tetragonal Ag4BiSn (P4/mmm, tetragonal) was studied in rMS-RPBEl, where its density of states within about 0.2 eV of the Fermi level equals 0.359 states/eV per atom.